## Si dangling bond bonded to three C atoms near the interface between nitrided SiO2 and the polar faces of 4H-SiC, 0.7 Å into the 4H-SiC from interface 1, the Si face, (0001), of 4H-SiC against nitrided SiO2, total charge -1, reaction: Si-H + H in a bond of the channel → bare Si + H2
HISS results
remark: one path at one site in one model; the bonds that change differ from those named; only one step of a longer route, starting from an intermediate; the same calculation in HSE06 missed its lab check
energy of the initial state relative to the neutral dangling bond alone, H2 in the gas and an electron at the conduction edge of 4H-SiC: -0.89 eV
energy of the transition state relative to the neutral dangling bond alone, H2 in the gas and an electron at the conduction edge of 4H-SiC: 0.77 eV
energy of the final state relative to the neutral dangling bond alone, H2 in the gas and an electron at the conduction edge of 4H-SiC: -0.09 eV